Computed values

[transition-state theory on r²SCAN+rVV10] bare TiN(100), tricarbonyl(trimethylenemethane)ruthenium adsorbed on a full inhibitor layer of phenol (bound by phenol → C6H5O* + ½ H2; 5.6 per nm²), less one molecule per cell,, 1.78 nm² cell (remark: not checked against measurements; with estimated vibrations): Arrhenius activation energy of molecular desorption at 250 °C = 0.65 eV, log10(A_des / s⁻¹) for molecular desorption at 250 °C = 17.6, log10 of the molecular desorption rate constant in s⁻¹ at 150 °C = 9.8, log10 of the molecular desorption rate constant in s⁻¹ at 250 °C = 11.3, log10 of the molecular desorption rate constant in s⁻¹ at 350 °C = 12.3
[rev-vdW-DF2//r²SCAN+rVV10] bare Cu(111), reaction Ru(EtCp)2 → C14H17Ru* + H* (by C-H scission; Ru(EtCp)2 = bis(ethylcyclopentadienyl)ruthenium) at a full inhibitor layer of thiophene (bound by thiophene → C4H3S* + ½ H2; 4.7 per nm²), 1.48 nm² cell (remark: not checked against measurements; the inhibitors move aside, over an unknown barrier): reaction energy before product desorption, relative to the separated reactants = 1.48 eV